compound & space group & case & theory & remark & residual (zero-temperature) resistivity [μΩ-cm] & ratio of residual resistivity ρ_0 to defect content [μΩ cm per % of sites] \\
\hline
W & Im-3m & randomly placed P atoms on W sites, 6.0 per 100 lattice sites, atoms at rest, averaged over directions & r2SCAN + Kubo-Greenwood on PBEsol geometries & not checked against measurements; spin-orbit coupling, which is left out, would probably raise it & 64.5 & 11 \\
tantalum disilicide (TaSi2) & P6222 & randomly distributed Si vacancies, mean over directions with stationary atoms, defect-to-lattice-site ratio 3.2:100, or 5% of the silicon positions & PBEsol + Kubo-Greenwood & not checked against measurements & 106 & 33 \\